Simulation summary

Within harmonic transition-state theory on r2SCAN+rVV10//rev-vdW-DF2, the reaction CH2CH(CH)O* + O* → CHCH(CH)O* + OH* on Ir(100) (remark: the same calculation in rev-vdW-DF2 missed its lab check on barriers) is found to have a log₁₀(k$_1$/s⁻¹), forward step, per site with θ = 1 for each adsorbed reactant, T = 200 °C of 1.7, a log₁₀(k$_1$/s⁻¹), forward step, per site with θ = 1 for each adsorbed reactant, T = 300 °C of 3.7, a log₁₀(k$_1$/s⁻¹), forward step, per site with θ = 1 for each adsorbed reactant, T = 400 °C of 5.1 and a 300 °C reverse rate constant per site at unit coverages, log10(k/s⁻¹) of 2.6.
Al(CH$_3$)$_2$Cl* → Al(CH$_3$)Cl* + CH$_3$* on the (110) face of NiAl, Al/Ni-terminated, with 7.5 Cl nm⁻² preadsorbed (surface cell area 0.94 nm²) was studied in harmonic transition-state theory on optB88-vdW//rev-vdW-DF2 (remark: the same calculation in rev-vdW-DF2 missed its lab check on clean surfaces' barriers; the layer rearranges into a higher form than its reference, and a lower one may exist; an adsorbed state may be short-lived; only an estimate, as no saddle converged; may be too fast, as any rise to the separated fragments isn't counted), where its log10(k$_1$/s⁻¹), forward step, T = 200 °C equals 4.5, its log10(k$_1$/s⁻¹), forward step, T = 300 °C equals 5.9 and its log10(k$_1$/s⁻¹), forward step, T = 400 °C equals 6.8.
H loss from adsorbed BH$_3$ to give BH$_2$* and H* on Mo(110) after preadsorption of 2.3 C5H5 per nm² (surface cell area 1.75 nm²) was studied in harmonic transition-state theory on r2SCAN+rVV10//rev-vdW-DF2 (remark: the same calculation in rev-vdW-DF2 missed its lab check on clean surfaces' barriers; the barrier may be too high, as the path starts above the reactants' lowest state), where its log10(k$_1$/s⁻¹), forward step, T = 200 °C equals 8.5, its log10(k$_1$/s⁻¹), forward step, T = 300 °C equals 9.4, its log10(k$_1$/s⁻¹), forward step, T = 400 °C equals 10.1 and its 300 °C reverse rate constant per site at unit coverages, log10(k/s⁻¹) equals 6.2.
Within harmonic transition-state theory on RPBE//rev-vdW-DF2, the reaction Rh(EtCp)(cod)* + O* → Rh(cyclo[CCH2CH2CHCHCH2CH2CH])(EtCp)* + OH* on Rh(100) (cod: 1,5-cyclooctadiene) (remark: an adsorbed state has a lower form, perhaps behind a barrier) is found to have a log₁₀(k$_1$/s⁻¹), forward step, per site with θ = 1 for each adsorbed reactant, T = 200 °C of 0.4, a log₁₀(k$_1$/s⁻¹), forward step, per site with θ = 1 for each adsorbed reactant, T = 300 °C of 2.5 and a log₁₀(k$_1$/s⁻¹), forward step, per site with θ = 1 for each adsorbed reactant, T = 400 °C of 3.9.
the surface reaction CH$_2$C(C)CH$_2$* → CH$_2$C(C)CH* + H* on aluminum-terminated D023-ZrAl$_3$(110) was studied in harmonic transition-state theory on r2SCAN+rVV10//rev-vdW-DF2 (remark: the same calculation in rev-vdW-DF2 missed its lab check on barriers), where its log10(k$_1$/s⁻¹), forward step, T = 200 °C equals -0.7, its log10(k$_1$/s⁻¹), forward step, T = 300 °C equals 1.7, its log10(k$_1$/s⁻¹), forward step, T = 400 °C equals 3.4 and its 300 °C reverse rate constant per site at unit coverages, log10(k/s⁻¹) equals 1.3.
CO* dissociation to C* and O* on the Al/Ru termination of RuAl(110) was studied in harmonic transition-state theory on rev-vdW-DF2 (remark: this method missed its lab check on barriers), where its log10(k$_1$/s⁻¹), forward step, T = 200 °C equals -5.9, its log10(k$_1$/s⁻¹), forward step, T = 300 °C equals -2.8, its log10(k$_1$/s⁻¹), forward step, T = 400 °C equals -0.6, its 300 °C reverse rate constant per site at unit coverages, log10(k/s⁻¹) equals -2.3 and its base-10 logarithm of the reactive sticking coefficient at 300 °C equals 0.0.
the bond scission of adsorbed CH$_2$CH that gives CH$_2$* and CH* on the Al-terminated (10-11) surface of Ni$_2$Al$_3$ was studied in harmonic transition-state theory on r2SCAN+rVV10//rev-vdW-DF2 (remark: the same calculation in rev-vdW-DF2 missed its lab check on barriers), where its log10(k$_1$/s⁻¹), forward step, T = 200 °C equals 3.0, its log10(k$_1$/s⁻¹), forward step, T = 300 °C equals 4.9, its log10(k$_1$/s⁻¹), forward step, T = 400 °C equals 6.3 and its 300 °C reverse rate constant per site at unit coverages, log10(k/s⁻¹) equals -7.0.
Within harmonic transition-state theory on rev-vdW-DF2, N$_2$H$_4$* dissociation to 2 NH$_2$* on Ru(10-15) pre-covered with 8.9 O atoms/nm² (surface cell area 1.35 nm²) (remark: this method missed its lab check on clean surfaces' barriers; the layer rearranges into a higher form than its reference, and a lower one may exist; the search may have missed a lower arrangement of the layer) is found to have a log10(k$_1$/s⁻¹), forward step, T = 200 °C of 4.8, a log10(k$_1$/s⁻¹), forward step, T = 300 °C of 6.4, a log10(k$_1$/s⁻¹), forward step, T = 400 °C of 7.5 and a 300 °C reverse rate constant per site at unit coverages, log10(k/s⁻¹) of -5.7.